When orthorhombic MgRuB4 [Pbam] is calculated with r²SCAN, the states at the Fermi level is 0.29 per eV per atom.

We ran r²SCAN on monoclinic W2Ni6Ru [C2/m] and found that its states at the Fermi level is 0.75 per eV per atom.

We ran r2SCAN+U on monoclinic Sr3CeTi4O12 [Pm] and found that its states at the Fermi level is 0.15 per eV per atom.

When orthorhombic Ta2Si [Pnma] is calculated with r²SCAN, the states at the Fermi level is 0.31 per eV per atom.

When orthorhombic Sc2Au3In5 [Cmc21] is calculated with r²SCAN, the states at the Fermi level is 0.32 per eV per atom.

We ran r²SCAN on monoclinic Ca3Ag2Ge4 [C2/m] and found that its states at the Fermi level is 0.38 per eV per atom.

When Mg3Ag4Zn2In2 [P-3m1] is calculated with r²SCAN, the states at the Fermi level is 0.23 per eV per atom.

When hexagonal ScPd2Ga [P63/mmc] is calculated with r²SCAN, the states at the Fermi level is 0.64 per eV per atom.